DFT results

Zn2SnSiAs4 [I-42m] | MACE-MPA-0 (machine-learned potential) | stiffness matrix element C44 36.24 GPa | ν (Hill average) 0.313 | v_L (polycrystal) 4.578 km/s | transverse sound velocity v_t of the polycrystalline aggregate 2.388 km/s | Debye temperature Θ_D from the average sound velocity 275.1 K